Formula; Space group; Theory; V/N [Å³ per atom]
ZnBeSe2; Pm; r2SCAN meta-GGA; 19.9